Simulation summary

Task: estimate the G0W0@r2SCAN result for YSc2Sb (Cmcm).
Answer: G0W0 quasiparticle lifetime of electrons 2 eV above the Fermi level 3.3 fs, G0W0 electron inelastic scattering length at 2 eV 0.7 nm, G0W0 electron inelastic scattering length at 5 eV 0.2 nm, G0W0 quasiparticle lifetime of holes 2 eV below the Fermi level 3.1 fs and hole IMFP at 2 eV (G0W0) 0.6 nm

Q: What does G0W0@r2SCAN give for PdAu4In2 (Cmmm)?
A: The G0W0 quasiparticle lifetime of electrons 2 eV above the Fermi level is 12.2 fs, the G0W0 electron inelastic scattering length at 2 eV is 13.7 nm, the G0W0 electron inelastic scattering length at 5 eV is 3.6 nm, the G0W0 quasiparticle lifetime of holes 2 eV below the Fermi level is 13.2 fs and the hole IMFP at 2 eV (G0W0) is 3.4 nm.

Task: estimate the G0W0@r2SCAN result for Co5Ga (P-62m).
Answer: G0W0 quasiparticle lifetime of electrons 2 eV above the Fermi level 2.5 fs, G0W0 electron inelastic scattering length at 2 eV 1.95 nm, G0W0 electron inelastic scattering length at 5 eV 1.1 nm, G0W0 quasiparticle lifetime of holes 2 eV below the Fermi level 4.3 fs and hole IMFP at 2 eV (G0W0) 0.6 nm

Task: estimate the G0W0@r2SCAN result for TiTa2Mo (F-43m).
Answer: G0W0 quasiparticle lifetime of electrons 2 eV above the Fermi level 6.5 fs, G0W0 electron inelastic scattering length at 2 eV 3.3 nm, G0W0 electron inelastic scattering length at 5 eV 0.5 nm, G0W0 quasiparticle lifetime of holes 2 eV below the Fermi level 2.9 fs and hole IMFP at 2 eV (G0W0) 0.9 nm

Task: estimate the G0W0@r2SCAN result for PtTe2 (P-3m1).
Answer: G0W0 quasiparticle lifetime of electrons 2 eV above the Fermi level 5.1 fs, G0W0 electron inelastic scattering length at 2 eV 3.26 nm, G0W0 electron inelastic scattering length at 5 eV 2.3 nm, G0W0 quasiparticle lifetime of holes 2 eV below the Fermi level 10.4 fs and hole IMFP at 2 eV (G0W0) 7.0 nm

Task: estimate the G0W0@r2SCAN result for Sc2Co (I4/mcm).
Answer: G0W0 quasiparticle lifetime of electrons 2 eV above the Fermi level 3.24 fs, G0W0 electron inelastic scattering length at 2 eV 0.6 nm, G0W0 electron inelastic scattering length at 5 eV 0.2 nm, G0W0 quasiparticle lifetime of holes 2 eV below the Fermi level 4.0 fs and hole IMFP at 2 eV (G0W0) 0.4 nm

Task: estimate the G0W0@r2SCAN result for ZrMoAl (Amm2).
Answer: G0W0 quasiparticle lifetime of electrons 2 eV above the Fermi level 6.5 fs, G0W0 electron inelastic scattering length at 2 eV 1.13 nm, G0W0 electron inelastic scattering length at 5 eV 0.3 nm, G0W0 quasiparticle lifetime of holes 2 eV below the Fermi level 4.5 fs and hole IMFP at 2 eV (G0W0) 0.7 nm

Task: estimate the G0W0@r2SCAN result for thiospinel NiRh2S4.
Answer: G0W0 quasiparticle lifetime of electrons 2 eV above the Fermi level 6.6 fs, G0W0 electron inelastic scattering length at 2 eV 1.9 nm, G0W0 electron inelastic scattering length at 5 eV 2.01 nm, G0W0 quasiparticle lifetime of holes 2 eV below the Fermi level 2.4 fs and hole IMFP at 2 eV (G0W0) 0.2 nm

Task: estimate the G0W0@r2SCAN result for Zr5CuSn3 (P6_3/mcm).
Answer: G0W0 quasiparticle lifetime of electrons 2 eV above the Fermi level 5.7 fs, G0W0 electron inelastic scattering length at 2 eV 1.5 nm, G0W0 electron inelastic scattering length at 5 eV 0.4 nm, G0W0 quasiparticle lifetime of holes 2 eV below the Fermi level 4.8 fs and hole IMFP at 2 eV (G0W0) 1.0 nm

Task: estimate the G0W0@r2SCAN result for cubic Laves phase SrRh2.
Answer: G0W0 quasiparticle lifetime of electrons 2 eV above the Fermi level 6.0 fs, G0W0 electron inelastic scattering length at 2 eV 2.8 nm, G0W0 electron inelastic scattering length at 5 eV 0.9 nm, G0W0 quasiparticle lifetime of holes 2 eV below the Fermi level 2.0 fs and hole IMFP at 2 eV (G0W0) 0.6 nm

Task: estimate the G0W0@r2SCAN result for TaBe (Cmcm).
Answer: G0W0 quasiparticle lifetime of electrons 2 eV above the Fermi level 5.9 fs, G0W0 electron inelastic scattering length at 2 eV 3.8 nm, G0W0 electron inelastic scattering length at 5 eV 0.8 nm, G0W0 quasiparticle lifetime of holes 2 eV below the Fermi level 2.3 fs and hole IMFP at 2 eV (G0W0) 0.9 nm

Q: What does G0W0@r2SCAN give for Ti3Ge2 (P4/mbm)?
A: The G0W0 quasiparticle lifetime of electrons 2 eV above the Fermi level is 5.3 fs, the G0W0 electron inelastic scattering length at 2 eV is 0.9 nm, the G0W0 electron inelastic scattering length at 5 eV is 0.3 nm, the G0W0 quasiparticle lifetime of holes 2 eV below the Fermi level is 4.9 fs and the hole IMFP at 2 eV (G0W0) is 1.5 nm.

Task: estimate the G0W0@r2SCAN result for Y4GeS3 (R-3m).
Answer: G0W0 quasiparticle lifetime of electrons 2 eV above the Fermi level 5.9 fs, G0W0 electron inelastic scattering length at 2 eV 3.1 nm, G0W0 electron inelastic scattering length at 5 eV 0.7 nm, G0W0 quasiparticle lifetime of holes 2 eV below the Fermi level 5.3 fs and hole IMFP at 2 eV (G0W0) 1.3 nm

Task: estimate the G0W0@r2SCAN result for Zr5Ge4 (P4_12_12).
Answer: G0W0 quasiparticle lifetime of electrons 2 eV above the Fermi level 8.8 fs, G0W0 electron inelastic scattering length at 2 eV 1.9 nm, G0W0 electron inelastic scattering length at 5 eV 0.2 nm, G0W0 quasiparticle lifetime of holes 2 eV below the Fermi level 7.7 fs and hole IMFP at 2 eV (G0W0) 0.8 nm

Q: What does G0W0@r2SCAN give for In4Se (I4/m)?
A: The G0W0 quasiparticle lifetime of electrons 2 eV above the Fermi level is 9.2 fs, the G0W0 electron inelastic scattering length at 2 eV is 8.5 nm, the G0W0 electron inelastic scattering length at 5 eV is 1.8 nm, the G0W0 quasiparticle lifetime of holes 2 eV below the Fermi level is 13.4 fs and the hole IMFP at 2 eV (G0W0) is 8.7 nm.

Q: What does G0W0@r2SCAN give for Ta2V3Si (P63/mmc)?
A: The G0W0 quasiparticle lifetime of electrons 2 eV above the Fermi level is 7.6 fs, the G0W0 electron inelastic scattering length at 2 eV is 1.7 nm, the G0W0 electron inelastic scattering length at 5 eV is 0.4 nm, the G0W0 quasiparticle lifetime of holes 2 eV below the Fermi level is 3.0 fs and the hole IMFP at 2 eV (G0W0) is 0.58 nm.

Q: What does G0W0@r2SCAN give for Y2Zn2Te (P-6m2)?
A: The G0W0 quasiparticle lifetime of electrons 2 eV above the Fermi level is 4.3 fs, the G0W0 electron inelastic scattering length at 2 eV is 1.8 nm, the G0W0 electron inelastic scattering length at 5 eV is 0.5 nm, the G0W0 quasiparticle lifetime of holes 2 eV below the Fermi level is 2.5 fs and the hole IMFP at 2 eV (G0W0) is 1.44 nm.

Q: What does G0W0@r2SCAN give for Y4PdCd (F-43m)?
A: The G0W0 quasiparticle lifetime of electrons 2 eV above the Fermi level is 3.38 fs, the G0W0 electron inelastic scattering length at 2 eV is 0.3 nm, the G0W0 electron inelastic scattering length at 5 eV is 0.1 nm, the G0W0 quasiparticle lifetime of holes 2 eV below the Fermi level is 2.0 fs and the hole IMFP at 2 eV (G0W0) is 0.5 nm.

Q: What does G0W0@r2SCAN give for YNiGa4 (Cmcm)?
A: The G0W0 quasiparticle lifetime of electrons 2 eV above the Fermi level is 17.2 fs, the G0W0 electron inelastic scattering length at 2 eV is 8.3 nm, the G0W0 electron inelastic scattering length at 5 eV is 1.42 nm, the G0W0 quasiparticle lifetime of holes 2 eV below the Fermi level is 10.7 fs and the hole IMFP at 2 eV (G0W0) is 2.3 nm.

Q: What does G0W0@r2SCAN give for Mg2Ir2Ge (Immm)?
A: The G0W0 quasiparticle lifetime of electrons 2 eV above the Fermi level is 6.4 fs, the G0W0 electron inelastic scattering length at 2 eV is 4.9 nm, the G0W0 electron inelastic scattering length at 5 eV is 1.9 nm, the G0W0 quasiparticle lifetime of holes 2 eV below the Fermi level is 6.3 fs and the hole IMFP at 2 eV (G0W0) is 2.0 nm.

Task: estimate the G0W0@r2SCAN result for Hf3B4 (Immm).
Answer: G0W0 quasiparticle lifetime of electrons 2 eV above the Fermi level 10.8 fs, G0W0 electron inelastic scattering length at 2 eV 7.6 nm, G0W0 electron inelastic scattering length at 5 eV 1.87 nm, G0W0 quasiparticle lifetime of holes 2 eV below the Fermi level 7.9 fs and hole IMFP at 2 eV (G0W0) 2.3 nm

Q: What does G0W0@r2SCAN give for ordered Hf0.25Zr0.75N (Pm-3m)?
A: The G0W0 quasiparticle lifetime of electrons 2 eV above the Fermi level is 7.0 fs, the G0W0 electron inelastic scattering length at 2 eV is 5.9 nm, the G0W0 electron inelastic scattering length at 5 eV is 1.4 nm, the G0W0 quasiparticle lifetime of holes 2 eV below the Fermi level is 6.5 fs and the hole IMFP at 2 eV (G0W0) is 6.15 nm.

Task: estimate the G0W0@r2SCAN result for Li2CuSn (Fm-3m).
Answer: G0W0 quasiparticle lifetime of electrons 2 eV above the Fermi level 10.3 fs, G0W0 electron inelastic scattering length at 2 eV 13.2 nm, G0W0 electron inelastic scattering length at 5 eV 2.7 nm, G0W0 quasiparticle lifetime of holes 2 eV below the Fermi level 9.5 fs and hole IMFP at 2 eV (G0W0) 4.6 nm

Q: What does G0W0@r2SCAN give for Hf4SbN3 (P6_3/mmc)?
A: The G0W0 quasiparticle lifetime of electrons 2 eV above the Fermi level is 6.8 fs, the G0W0 electron inelastic scattering length at 2 eV is 3.4 nm, the G0W0 electron inelastic scattering length at 5 eV is 0.6 nm, the G0W0 quasiparticle lifetime of holes 2 eV below the Fermi level is 6.5 fs and the hole IMFP at 2 eV (G0W0) is 3.5 nm.

Task: estimate the G0W0@r2SCAN result for Mo4Ni3 (P6/mmm).
Answer: G0W0 quasiparticle lifetime of electrons 2 eV above the Fermi level 5.3 fs, G0W0 electron inelastic scattering length at 2 eV 2.4 nm, G0W0 electron inelastic scattering length at 5 eV 1.0 nm, G0W0 quasiparticle lifetime of holes 2 eV below the Fermi level 4.5 fs and hole IMFP at 2 eV (G0W0) 0.9 nm

Task: estimate the G0W0@r2SCAN result for Co2Ge3 (C2/c).
Answer: G0W0 quasiparticle lifetime of electrons 2 eV above the Fermi level 6.6 fs, G0W0 electron inelastic scattering length at 2 eV 3.7 nm, G0W0 electron inelastic scattering length at 5 eV 1.4 nm, G0W0 quasiparticle lifetime of holes 2 eV below the Fermi level 5.2 fs and hole IMFP at 2 eV (G0W0) 0.7 nm

Task: estimate the G0W0@r2SCAN result for D019 Ti3Ga (P6_3/mmc).
Answer: G0W0 quasiparticle lifetime of electrons 2 eV above the Fermi level 3.5 fs, G0W0 electron inelastic scattering length at 2 eV 0.8 nm, G0W0 electron inelastic scattering length at 5 eV 0.3 nm, G0W0 quasiparticle lifetime of holes 2 eV below the Fermi level 2.9 fs and hole IMFP at 2 eV (G0W0) 0.6 nm

Task: estimate the G0W0@r2SCAN result for La5Bi4Te (Immm).
Answer: G0W0 quasiparticle lifetime of electrons 2 eV above the Fermi level 7.4 fs, G0W0 electron inelastic scattering length at 2 eV 0.4 nm, G0W0 electron inelastic scattering length at 5 eV 0.6 nm, G0W0 quasiparticle lifetime of holes 2 eV below the Fermi level 9.5 fs and hole IMFP at 2 eV (G0W0) 2.05 nm

Task: estimate the G0W0@r2SCAN result for Sc3Pt2 (P4/mbm) (start: r²SCAN).
Answer: G0W0 quasiparticle lifetime of electrons 2 eV above the Fermi level 2.71 fs, G0W0 electron inelastic scattering length at 2 eV 0.6 nm, G0W0 quasiparticle lifetime of holes 2 eV below the Fermi level 4.2 fs, hole IMFP at 2 eV (G0W0) 1.8 nm and G0W0 electron inelastic scattering length at 5 eV 0.3 nm

Q: What does G0W0@r2SCAN give for Y3As2Te (P-3m1)?
A: The G0W0 quasiparticle lifetime of electrons 2 eV above the Fermi level is 6.1 fs, the G0W0 electron inelastic scattering length at 2 eV is 2.66 nm, the G0W0 electron inelastic scattering length at 5 eV is 0.9 nm, the G0W0 quasiparticle lifetime of holes 2 eV below the Fermi level is 19.7 fs and the hole IMFP at 2 eV (G0W0) is 8.0 nm.

Task: estimate the G0W0@r2SCAN result for Ti3V (Cmcm).
Answer: G0W0 quasiparticle lifetime of electrons 2 eV above the Fermi level 4.5 fs, G0W0 electron inelastic scattering length at 2 eV 0.8 nm, G0W0 electron inelastic scattering length at 5 eV 0.4 nm, G0W0 quasiparticle lifetime of holes 2 eV below the Fermi level 2.2 fs and hole IMFP at 2 eV (G0W0) 0.6 nm

Q: What does G0W0@r2SCAN give for Zr2Ni2In (P4/mbm)?
A: The G0W0 quasiparticle lifetime of electrons 2 eV above the Fermi level is 7.8 fs, the G0W0 electron inelastic scattering length at 2 eV is 1.9 nm, the G0W0 electron inelastic scattering length at 5 eV is 0.6 nm, the G0W0 quasiparticle lifetime of holes 2 eV below the Fermi level is 6.1 fs and the hole IMFP at 2 eV (G0W0) is 0.6 nm.